Calculated properties

With HSE06 hybrid DFT, we obtain for cubic Fr2TlInCl6 (Fm-3m) a computed bandgap of 3.6 eV.